DFT results

Q: What does r2SCAN meta-GGA give for a neutral Vac<sub>Ca</sub> center in Ca<sub>2</sub>PdCu<sub>4</sub>Ge<sub>3</sub> (space group P-4m2) (relative to the pure elements, supercell of 30 atoms) (remark: doubtful)?
A: The defect formation energy is 3.64 eV.

Task: estimate the DFT-LDA result for a Bi<sub>Si</sub> center (site 1 of 3) in VNi<sub>2</sub>Si<sub>3</sub> (space group P-4m2) (dopant: Bi, 8.33%).
Answer: average DOS within approximately ±0.4 eV of the Fermi level 0.702 states/eV per atom